| formula | symmetry | theory | reflectance (450 nm) [%] | reflectance (550 nm) [%] | reflectance (633 nm) [%] | reflectance (650 nm) [%] |
|---|---|---|---|---|---|---|
| Sc5Mg2Ni2Cu | P4/mbm | r2SCAN | 52 | 50 | 54 | 55 |
| NiTiTe2 | Cmce | r2SCAN+rVV10 | 43 | 43 | 42 | 42 |
| Nb2VRh9 | P4/mmm | r2SCAN | 70 | 68 | 66 | 67 |
| Y6RhCu5 | Cmmm | r2SCAN | 35 | 39 | 49 | 53 |
| Sc2CoNi | Fm-3m | r2SCAN | 39 | 42 | 47 | 49 |
| ZrCuSn | P63/mmc | r2SCAN | 44 | 47 | 48 | 49 |
| CaMg2Si2 | I4/mmm | r2SCAN | 48 | 53 | 49 | 48 |
| ScMgNi2 | Fm-3m | r2SCAN | 47 | 39 | 51 | 54 |